Calculations on trigonal HgZn$_{5}$S$_{3}$Se$_{3}$ [P3m1] with PBEsol+U yield an average electron effective mass of 0.12 m_0.

With WC, we obtain for ZrTa3B4 [Pmm2] a calculated E$_{gap}$ of 0.0 eV.

Calculations on trigonal CaZn$_{2}$As$_{2}$ [P-3m1] with r2SCAN meta-GGA yield an average electron effective mass of 0.20 m_0.

With rSCAN, we obtain for Hf2SnN [R-3m] (on the lattice of Ti2SnN) a calculated E$_{gap}$ of 0.0 eV.